Calculated properties

With DFT-r2SCAN, we obtain for N_O near the a-Al2O3/a-In3GaZn2O8 interface (site in the amorphous In3GaZn2O8 film, 6.9 Å off interface 1, bonds to 1 gallium, 1 indium and 2 zinc) (remark: one site in one model; a metastable level in HSE06; the glass itself may hold the carrier; includes a wider rearrangement of the stack; not converged with the cell's size; its depth differs with its charge; the same calculation in HSE06 missed its lab check) a (+5/+4) charge transition level above the a-In3GaZn2O8 VBM of 0.74 eV and a (+4/+3) charge transition level above the a-In3GaZn2O8 VBM of 0.52 eV.
With optB88-vdW//rev-vdW-DF2, we obtain for the reaction Rh(Me-amd)(CO)2* → Rh(CO)2* + Me-amd* on Rh(111) precovered with 10.2 H per nm² (1.57 nm² cell, Me-amd: N,N'-dimethylacetamidinate) (remark: the same calculation in rev-vdW-DF2 missed its lab check on clean surfaces' barriers; a ligand is bound by another atom than usual; the barrier may be far too high, as the path may not begin at the reactant's lowest pose; DFT didn't follow the whole path) a reaction barrier measured from the adsorbed reactant of 0.33 eV.
Calculations on H/RuAl(110) (single adatom, bare surface) with r²SCAN+rVV10 (remark: not checked against measurements; the program warned about an electronic state; the slab's magnetism may be an artefact) yield an adsorption energy relative to the free atom (negative = bound) of -3.112 eV.
With DFT-PBEsol, we obtain for the band of the symmetric Ga-O stretch of OH bonded to Ga (mixed with the Ga-O stretch of O bonded to Ga and Si; one mode per cell) at the reacting site before the step Ga-O-H* + HfCl4 → Ga-O-HfCl3* + HCl (earlier: GaMe3 binds at O-H and loses Me as CH4, then H2O replaces the grafted group's Me with OH, releasing CH4 (twice)) on OH-terminated α-cristobalite SiO2(101) with 4.9 single Si-OH groups per nm² (cell covering 1.6 square nanometres) (remark: not checked against measurements; another conformer than in r2SCAN+rVV10; less sure, as it couples to atoms that were held) an infrared band strength per cell for out-of-plane polarisation of 14 km/mol.